First-principles data

According to SevenNet-0 (machine-learned potential), Fe2CoPd2Ni3 [C2/m] has a ΔE_f of 0.04 eV per atom.

At the DFT (r2SCAN) level, C49-TiSi2 (shear strain of +4.5% between the [100] and [010] directions) shows an electronic DOS in a window of about ±0.2 eV centered on the Fermi energy of 0.236 states/eV per atom.